Calculated properties

r²SCAN+rVV10 predicts that PdGeSe₄ in P2/m has an elastic constant (C11) of 142 GPa, an elastic constant (C12) of 38.2 GPa, an elastic constant (C13) of 15.2 GPa, an elastic constant (C22) of 127 GPa, an elastic constant (C23) of 15.5 GPa and an elastic constant (C33) of 25.7 GPa. r2SCAN gives YRh₆Ge₃Si in P-6m2 an elastic constant (C11) of 318 GPa, an elastic constant (C12) of 136 GPa, an elastic constant (C13) of 160 GPa, an elastic constant (C33) of 287 GPa and an elastic constant (C44) of 104 GPa.